MoI4/MoSi2(10-11) (hexagonal phase, Si termination) was studied in rev-vdW-DF2 (remark: the surface itself rearranges), where its minimum adsorbate–surface Mo–Si distance equals 2.40 Å, its shortest Mo(adsorbate)–Mo(surface) bond length equals 3.24 Å, its minimum adsorbate–surface I–Si distance equals 2.68 Å, its minimum adsorbate–surface I–Mo distance equals 2.81 Å and its maximum Mo-I bond length within the adsorbate equals 3.02 Å.